Calculated properties

At the rev-vdW-DF2 level, Bi4Te4SeS (P2/m) ([010] axis strained uniaxially by -0.75%) shows a cell volume per atom of 32.2 Å^3/atom.
According to BEEF-vdW, Pt<sub>3</sub>Ru (P4/nmm) (at 10 GPa) has a cell volume per atom of 14.8 Å^3/atom.